First-principles data

formula	symmetry	case	theory	optical dielectric constant (AMSET input)
Bi1 In1 Se3	R3m, rhombohedral	-	perturbation theory (r²SCAN)	12.0
thorium oxide telluride	P4/nmm, tetragonal	-	perturbation theory (r²SCAN)	9.8
ZrGeO4	I41/a	-	perturbation theory (r²SCAN)	4.5
Mo2TeSe3	Pbcm	temperature: 300, bands: hse06, carriers: electrons, doping: 19	perturbation theory (r²SCAN)	13.6
I4 Na1 Sb1	C2/m, monoclinic	-	perturbation theory (r²SCAN)	5.6
Mg1 Se4 Y2	Fd-3m, cubic	-	perturbation theory (r²SCAN)	5.6
Al2 Bi1 Sb1	I-42d, tetragonal	-	perturbation theory (r²SCAN)	12.0
Ca1 Cu2 O4	I4₁/a, tetragonal	-	perturbation theory (r²SCAN+U)	7.9